double perovskite Sr₂YTaO₆
functional: Boltzmann equation in r2SCAN
fraction of the phonon thermal conductivity carried by interband tunneling at room temperature (r2SCAN BTE): 15.86 %
max-to-min anisotropy ratio of the phonon thermal conductivity at room temperature from r²SCAN BTE calculations: 1.11
minimum over directions of the lattice thermal conductivity κl at room temperature from r2SCAN Boltzmann transport: 3.01 W/(m K)
r2SCAN BTE mode-averaged phonon linewidth normalized by frequency at room temperature: 3.10 %
avg. lattice thermal conductivity (LTC) at room temperature with the r2SCAN meta-GGA: 3.12 W/(m K)

HgZn3Se4 (space group Pmn21)
functional: AMSET without the carriers' screening of phonons (r2SCAN's bands fitted to HSE06's, with spin-orbit coupling)
μh (AMSET, 600 K): 9 cm²/(V s)
AMSET power factor S²σ at optimal hole doping at 600 K: 6.6 μW/(cm K²)
Seebeck coefficient calculated with AMSET at 600 K and a hole concentration of 10¹⁹ cm⁻³: 402 uV/K
dimensionless figure of merit at 600 K, optimized over hole concentration, for an assumed phonon thermal conductivity: 0.31
second-best-axis μp at 600 K computed with AMSET: 8 cm²/(V s)
1/τ_POP (holes, pure crystal, 600 K): 219.4 per ps

CuInSnS4 (space group Imma)
functional: r2SCAN's bands fitted to HSE06's (with spin-orbit coupling)
Eg of the adopted band structure in HSE06 with spin-orbit interaction: 1.32 eV

Li₂Al₂CrSbO₈ (space group Cm)
functional: r2SCAN+U, with HSE06's ε∞
max. k_t²: 0.3 %
maximum piezoelectric voltage constant g33: 16.1 mV m/N
highest thin-film figure of merit for energy harvesting (e31,f²/ε): 1.3 GPa
k²_max (thickness-shear mode): 0.9 %